Calculated properties

Within ωB97M-V/SMD//B3LYP-D4, the first transition state in the aqueous cleavage of the Si-O bond of Si(OH)F2-OSiH3 (a cluster model of SiO2) by H2O2 (keeping its O-O bond) (3 further explicit waters, etchant at 1 mol/L, associative path; at this point: Si-O forms and H transfer) is found to have a Si-O Wiberg bond order (bond to the leaving group) of 0.66, an intrinsic atomic orbital charge on the central Si of 1.97 e, an intrinsic atomic orbital charge on the leaving O of -1.01 e and a Si-O Wiberg bond order (forming bond) of 0.41.
O-deficient, Ba-doped monoclinic ZrO2 (P21/c), 6.25% of cation sites holding Ba and 3.12% of O sites empty for charge neutrality (no applied stress, one SQS realization with cell contents Zr30Ba2O62) was studied in DFT-HSE06 (remark: not checked against measurements), where its shortest edge of the pseudocubic cell equals 5.142 Å, its middle edge of the pseudocubic cell equals 5.267 Å and its longest edge of the pseudocubic cell equals 5.335 Å.
Within rev-vdW-DF2//r2SCAN+rVV10, the etch step *Mo + *OH + HCl(g) → *Mo-Cl + H2O(g) (HCl turning OH into H2O; once the site has reacted with 1 HCl) on Mo(110), with half a layer of O in threefold hollows (2×1) (1.12 nm² surface cell) (remark: not checked against measurements; a better way to the gas may need less) is found to have a desorption energy of the gaseous product of 0.70 eV.
Within scalar-relativistic r2SCAN, a single gas-phase pair of neutral Ga and Sr atoms (lowest electronic state found, interaction energy divided by the bare nuclear Coulomb repulsion) (remark: not checked against measurements) is found to have a screening function (0.6 Å apart) of 0.0374, a screening function (0.7 Å apart) of 0.0241, a screening function (0.8 Å apart) of 0.0161, a screening function (0.9 Å apart) of 0.0113, a screening function (1 Å apart) of 0.00815 and a screening function (1.1 Å apart) of 0.00597.
RuO4 adsorbed on a full inhibitor layer of acetic acid (bound by AcOH + OH* → C2H3O2* + H2O; 3.4 per nm²), less one molecule per cell, on amorphous SiO2 with 4.1 OH per nm² (1.45 nm² cell) was studied in r2SCAN+rVV10 (remark: not checked against measurements; one patch of a glass that a learned potential made; the slab has a lower form), where its molecular adsorption energy (negative if bound) equals -0.55 eV.
Within DD-RSH-CAM, Ru substituting for Sn (Ru_Sn) in alpha-SnO in P4/nmm is found to have a distance from the Ru atom to its nearest neighbour, O (charge 0) of 2.02 Å and a displacement of the Ru atom from the lattice site (charge 0) of 0.62 Å.
Within RPBE on rescaled r2SCAN geometries, a self-supporting film (orientation (100), thickness 1.15 nm) of cubic ZrN in Fm-3m (at 300 K, for charge transport in the [001] direction in a slab of 5 atomic planes) (remark: not checked against measurements) is found to have a ballistic conductance per width (Fermi level shifted by -0.2 eV) of 13.5 G₀/nm, a ballistic conductance per width (Fermi level shifted by -0.1 eV) of 14.1 G₀/nm, a ballistic conductance per width (Fermi level shifted by +0.1 eV) of 14.2 G₀/nm and a ballistic conductance per width (Fermi level shifted by +0.2 eV) of 14.1 G₀/nm.
Within rev-vdW-DF2, the band of the Si-Cl stretch of Cl bonded to Si (mixed with the Si-Si stretch of Si bonded to three Cl and Si; one mode per cell) at the reacting site after the step Si-H* + SiCl4 → Si-SiCl3* + HCl on Si(100)-(2×1) with the dangling bond of each dimer atom saturated by H (cell area 1.2 nm²) (remark: the product may have lower forms) is found to have a harmonic wavenumber of 532 cm-1.
Within ωB97M-V//r2SCAN+rVV10, the reaction O-H* + Ru(tmm)(CO)3 → O-Ru(CO)3(tmm·H)* (Ru(tmm)(CO)3 = tricarbonyl(trimethylenemethane)ruthenium) at a full inhibitor layer of aniline (bound by aniline + OH* → C6H6N* + H2O; 2.3 per nm²) on hydroxylated m-ZrO2(-111) slab carrying 4.5 bridging OH per nm² (1.33 nm² supercell) (remark: not checked against measurements; from a constrained structure, not a true saddle; the true top may be higher) is found to have a transition-state energy (relative to the separated reactants) of 1.10 eV, an activation barrier (from the adsorbed state) of 2.02 eV and a shift of the transition-state energy by the inhibitor (inhibited less uninhibited surface, each at its best site) of 0.66 eV.
Within TASK on r2SCAN+rVV10 geometries, a tetragonal P4mm PbTiO3(001) slab between two TiN(001) contacts held at the same potential (17 cation planes thick, ending in PbO, rock-salt TiN strained to fit the film, abrupt single-domain model) (remark: not checked against measurements; the electrode is strained by up to 8.1%; carriers spilled into the film in r2SCAN+rVV10, so barriers and fields reflect a pinned band edge, not the interface) is found to have an out-of-plane electric field in the film (negative if it opposes the polarization) of 0.2 MV/cm.
Within LAK on r2SCAN geometries, an O atom (bonded to 4 Zn; 3.70 Å from the defect) at an O vacancy (charge +2; the missing O was bonded to 1 In and 3 Zn; nearest metals Zn at 1.7 Å, In at 2.0 Å, Zn at 2.6 Å, Zn at 3.1 Å and Zn at 3.2 Å) in amorphous In-Zn oxide (In:Zn = 1:3) (remark: such values missed their lab check; a learned potential made the glass) is found to have a quadrupole coupling C_Q of ¹⁷O of 2.73 MHz.
the dipolar dissociation (DD) channel e⁻ + SbCl2 → Cl⁻ + [SbCl]⁺ + e⁻ (gas phase) was studied in ωB97M-V//ωB97X-D3(BJ) (remark: not checked against measurements), where its thermochemical threshold energy at 0 K equals 7.99 eV.
Within CCSD(T)//ωB97X-D3(BJ), the dissociative (e,2e) reaction of gas-phase PS leading to S⁺ and atomic P (remark: not checked against measurements) is found to have a thermochemical threshold energy at 0 K of 14.58 eV.
CpH adsorbed on Sc/Si-terminated ScSi(010) (axes c < a < b) was studied in detailed balance with unit sticking on optB88-vdW//rev-vdW-DF2 (remark: the same calculation in rev-vdW-DF2 missed its lab check on binding energies), where its log10 of the desorption rate constant in s⁻¹ (200 °C) equals 1.0, its log10 of the desorption rate constant in s⁻¹ (300 °C) equals 3.8 and its log10 of the desorption rate constant in s⁻¹ (400 °C) equals 5.7.
Within rev-vdW-DF2, H atom transfer from adsorbed H2O to the Al-terminated RuAl(100) surface, leaving OH* (remark: this method missed its lab check) is found to have an activation barrier from the adsorbed reactant of 0.37 eV and an energy of the transition state relative to the gas-phase reactant of -0.23 eV.
The reaction ZnCl2(THF)2* + 2 H* (on O) → Zn vacancy holding 2 H + ZnCl2(THF)2(g) at a top Zn atom (originally bonded to 3 O) on bare wurtzite ZnO(10-10) (1.34 nm² cell) was studied in ωB97M-V//r2SCAN+rVV10 (remark: not checked against measurements; a state may be metastable), where its desorption energy of the etch product equals 3.20 eV.
Zn substituting for Si (Zn_Si) in 4H-SiC in P63mc (4H polytype, charge 0, spin 1, on the hexagonal site of Si, about Cs symmetry, nucleus: C with 4 Si at 1.89 to 1.90 Å, 2.95 Å from the atom with the most spin) was studied in PBEsol on HSE06 geometries, where its isotropic ¹³C hyperfine coupling a equals 4.01 MHz, its axial ¹³C hyperfine coupling b (A∥ = a + 2b) equals 2.52 MHz and its net spin on the atom (in its Voronoi cell) equals 0.046 electrons.
Within ωB97M-V/SMD//B3LYP-D4, the aqueous Si(OH)3-OSi(OH)3 + H2SO4 reaction (Si–O cleavage, SiO2 cluster model) (3 extra explicit H2O, [preassociated etchant] = 1 M, associative mechanism) (remark: this method missed its lab check) is found to have a Gibbs energy of the reactant complex relative to the separated reactants (25 °C) of 9.8 kJ/mol, a Gibbs energy of the first transition state relative to the separated reactants (Si-O forms and H transfer, 25 °C) of 61.5 kJ/mol, a Gibbs energy of the first intermediate relative to the separated reactants (adduct, 25 °C) of 58.1 kJ/mol, a Gibbs energy of the second transition state relative to the separated reactants (H transfer, 25 °C) of 63.5 kJ/mol, a Gibbs energy of the second intermediate relative to the separated reactants (adduct, 25 °C) of 57.6 kJ/mol and a Gibbs energy of the product complex relative to the separated reactants (25 °C) of 30.3 kJ/mol.
the Σ65 (11 3 0)[001] symmetric tilt grain boundary in bcc W was studied in DFT-r2SCAN, where its shortest W-W distance equals 2.53 Å.
Within a collision-limit estimate on ωB97M(2)//PBE0-D3(BJ), the gas-phase reaction GeFCl3 → GeFCl2 + Cl (remark: not checked against measurements) is found to have a log10 of an upper bound on the high-pressure rate constant in s⁻¹ (200 °C) of -24.4, a log10 of an upper bound on the high-pressure rate constant in s⁻¹ (300 °C) of -17.1 and a log10 of an upper bound on the high-pressure rate constant in s⁻¹ (400 °C) of -12.0.
Within ωB97X-D3(BJ), gaseous SiMeBr3⁺ (doublet, cation of: tribromo(methyl)silane) is found to have a largest Br-Si-C angle of 119 degrees.
Mg substituting for Co (Mg_Co) in fluorite-type CoSi2 in Fm-3m was studied in DFT-PBEsol (remark: not checked against measurements), where its isotropic principal value of the elastic dipole (positive if it expands the crystal) equals 17.8 eV.
Within HSE06 ΔSCF on r2SCAN+rVV10 geometries, a C atom (bonded to 3 H and Si; one of 3 alike) of intact adsorbed SiMe3(NMe2) on clean (100) surface of MgO (coverage = 0.71/nm2) (remark: not checked against measurements) is found to have a core-level C 1s binding-energy shift (relative to C bonded to 3 H and Si in gaseous SiMe3(NMe2)) of -0.41 eV.
Within scalar-relativistic Hartree-Fock, a single gas-phase pair of neutral Zn and As atoms (lowest state found, referenced to the free atoms) (remark: not checked against measurements) is found to have an interaction energy (1.2 Å apart) of 42.43 eV, an interaction energy (1.3 Å apart) of 28.07 eV, an interaction energy (1.4 Å apart) of 18.85 eV, an interaction energy (1.5 Å apart) of 12.77 eV, an interaction energy (1.6 Å apart) of 8.705 eV and an interaction energy (1.8 Å apart) of 4.156 eV.
Within optB88-vdW//rev-vdW-DF2, Co3C in Pnma (remark: only collinear orders in a small cell were searched) is found to have a net magnetic moment per formula unit of 2.93 μB and a largest atomic moment of 1.03 μB.
Interstitial H (charge 0; as H on metal; nearest metals Zn at 1.8 Å, Zn at 1.8 Å, Zn at 3.4 Å, Zn at 3.4 Å and Ga at 3.5 Å) in low-density amorphous InGaZnO4 (5.53 g/cm³) was studied in LAK on r2SCAN geometries (remark: not checked against measurements; a learned potential made the glass; this form is never the stable one in HSE06), where its standard deviation of the whole ESR pattern from In, Ga and H hyperfine splittings equals 16.5 mT, its standard deviation of the whole ESR pattern from In, Ga and H hyperfine splittings (without the nucleus that adds most) equals 4.2 mT and its participation ratio of the spin (as a share of a cell of about 170 atoms) equals 0.042.
Within harmonic transition-state theory on RPBE//rev-vdW-DF2, the reaction Al(N(CH3)2)I2* → AlI2* + N(CH3)2* on Al-terminated θ-CuAl2(001) is found to have a log10 of the forward rate constant in s⁻¹ (200 °C) of 5.6, a log10 of the forward rate constant in s⁻¹ (300 °C) of 7.0, a log10 of the forward rate constant in s⁻¹ (400 °C) of 7.9, a log10 of the backward rate constant in s⁻¹ (300 °C, per site at unit coverages) of 7.6 and a log10 of the reaction probability per collision from the gas (300 °C) of -2.3.
an adsorbed layer of NO on Si-terminated C54-TiSi2(111) (surface cell area 1.36 nm²) was studied in optB88-vdW//rev-vdW-DF2 (remark: not checked against measurements), where its mean adsorption energy per adsorbate (negative if bound) (0.7 per nm²) equals -2.69 eV, its mean adsorption energy per adsorbate (negative if bound) (2.9 per nm²) equals -2.67 eV and its mean adsorption energy per adsorbate (negative if bound) (4.4 per nm²) equals -2.62 eV.
Within HISS, the hydrogen-decorated oxygen vacancy close to the a-Al2O3/bixbyite-In2O3(001) interface (distance to interface 1: 2.4 Å, bixbyite In2O3 side) (remark: one site in one model; the passivant doesn't stay bonded at the defect; its depth differs with its charge; not checked against measurements) is found to have a passivation reaction energy (negative if exothermic) exchanging atoms with H2 molecules (Fermi level at mid-gap of bixbyite In2O3) of -1.59 eV.
La-doped layered hexagonal GaN (33.3% of cation sites, layers held flat) (wz (0001) in-plane lattice, ε∥ = 0%, 1 SQS, Ga32La16N48) was studied in HSE06 on r2SCAN+rVV10 geometries (remark: not checked against measurements), where its energy relative to the wurtzite film equals 287.2 meV per formula unit.
Within DFT-HSE06, wurtzite AlN with Ca on 6.25% of the cation sites and compensating vacancies on 2.08% of the N sites (stress-free, one quasi-random Al45Ca3N47 cell) (remark: this method missed its lab check) is found to have a computed band gap (counting any defect levels) of 2.74 eV.
Within r2SCAN+rVV10, a C atom (in CH4, which has no bond to the surface; bonded to 4 H) of reacted AlMe2(OiPr) (split into C4H10AlO (on Ru) and CH4 (with H from the slab, with no bond to the surface)) on H/Ru(0001) (1 ML, fcc hollow) (coverage = 0.99/nm2) (remark: other products may be lower) is found to have a bond length C-H of 1.09 Å and a height above the adsorbate-free surface's top heavy atom of 3.9 Å.